r²SCAN+rVV10 shifted to the HSE06 gap predicts that C₁₅H₁₃ClN₂O₂S [No. 2] has an E_onset (direct absorption, α = 1/μm) of 3.23 eV, a computed offset of the absorption onset above the band gap of 0.17 eV, an E_onset (direct absorption, α = 10/μm) of 3.24 eV, an absorption coefficient at 589 nm from direct transitions of 0.00 per μm and a η_max of an ideal 0.5 μm thick solar cell (direct transitions only) of 2.4 %.

r²SCAN+U shifted to the HSE06 gap predicts that RbTlUBr6 [P-31c] has an E_onset (direct absorption, α = 1/μm) of 3.71 eV, a computed offset of the absorption onset above the band gap of 0.75 eV, an E_onset (direct absorption, α = 10/μm) of 4.59 eV, an absorption coefficient at 589 nm from direct transitions of 0.00 per μm and a η_max of an ideal 0.5 μm thick solar cell (direct transitions only) of 1.3 %.

r²SCAN shifted to the HSE06 gap gives KLiSO4 [P31c] an E_onset (direct absorption, α = 1/μm) of 8.83 eV, a computed offset of the absorption onset above the band gap of 1.56 eV, an E_onset (direct absorption, α = 10/μm) of 9.51 eV, an absorption coefficient at 589 nm from direct transitions of 0.00 per μm and a η_max of an ideal 0.5 μm thick solar cell (direct transitions only) of 0.0 %.

r²SCAN+rVV10 shifted to the HSE06 gap predicts that AgN2HO6 [C2/c] has an E_onset (direct absorption, α = 1/μm) of 4.62 eV, a computed offset of the absorption onset above the band gap of 0.10 eV, an E_onset (direct absorption, α = 10/μm) of 4.65 eV, an absorption coefficient at 589 nm from direct transitions of 0.00 per μm and a η_max of an ideal 0.5 μm thick solar cell (direct transitions only) of 0.0 %.